DFT results

Li2CdGeSe3Te (Cm, No. 8); GW (G0W0 from r2SCAN); calculated band gap 2.41 eV
Rb2MnBr4 (Fmmm), +2% uniaxial strain along [001]; r2SCAN meta-GGA; directionally averaged hole effective mass (harmonic mean) 1.775 m_0; largest atomic spin magnetic moment 4.467 μB; energy difference ΔE with respect to the unstrained lattice 1.297 meV/atom; stress along the uniaxial loading direction (positive for tension) 0.556 GPa
V2MoGe2 (P4/mbm), +2% biaxial strain in the (110) plane; SevenNet-l3i5 (machine-learned potential) (remark: doubtful: it relaxed to a cell whose proportions differ from the given one's by over 8%); energy difference ΔE with respect to the unstrained lattice 9.286 meV/atom; mean in-plane stress σ_∥ (positive = tensile) 4.985 GPa
Sr3Fe2O4F2 (I4/mmm); r2SCAN+rVV10; near-Fermi-level density of states (DOS, window half-width ≈ 0.4 eV) 0.267 states/eV per atom; spin polarization around the Fermi energy -70.52 %; largest atomic spin magnetic moment 3.387 μB
C4H20B4Cl2N2O6 (P-1); revM06; calculated minimum direct energy gap 7.400 eV
SmIr3B (Pm-3m); mBEEF (remark: doubtful: it includes the strain energy of another functional's geometry); enthalpy of formation -0.24 eV atom⁻¹
K2SnAs2 (Ibam), +1.6% uniaxial strain along [010]; HSE06 hybrid DFT; calculated minimum direct energy gap 1.791 eV; energy difference ΔE with respect to the unstrained lattice 0.599 meV/atom; stress along the uniaxial loading direction (positive for tension) 0.362 GPa
V-Fe compound V2Fe (P-3m1, No. 164); DFT (PBEsol); near-Fermi-level density of states (DOS, window half-width ≈ 0.2 eV) 1.032 states/eV per atom; mean Fermi speed 2.980 10⁵ m/s